Computed values

* manganese rhodium nitride (Mn3RhN) [Pm-3m], +1.2% biaxial strain in the (001) plane: DFT-PBE (remark: doubtful) DOS near EF (about ±0.2 eV) 1.312 states/eV per atom
* cesium gold manganese chloride (Cs2AuMnCl6) [P-3m1], at 2 GPa: DFT-PBE DOS near EF (about ±0.2 eV) 0.436 states/eV per atom, near-EF spin polarization 76.06 %, largest local magnetic moment (spin contribution) 3.992 μ_B
* tantalum phosphide (TaP) [P-6m2]: DFT-PBE DOS near EF (about ±0.2 eV) 0.149 states/eV per atom
* SnPtS2Te2 [P2/m], +1.5% biaxial strain in the (001) plane: optB86b-vdW DOS near EF (about ±0.2 eV) 0.216 states/eV per atom